crystal, system, theory, remark, emission FWHM at 0 K for hole capture in charge state +2 [eV]
monoclinic hafnium oxide, "Nb–vacancy defect pair (NbHf–VO), O site type: 3 × Hf at mean 2.08 Å, spin polarization 0 μB at q = +3 and 1 μB at q = +2", DD-r²SCAN, the pair isn't bound at some charges; the host also self-traps holes; such values missed their lab check, 0.54